Calculated properties

Formula	Case	Theory	Self-trapping energy EST [eV]	Et − Ev [eV]	Lattice distortion energy [eV]	Hopping barrier [eV]
double perovskite Ba2MgMoO6	small hole polaron	r²SCAN	0.47	1.59	1.12	0.15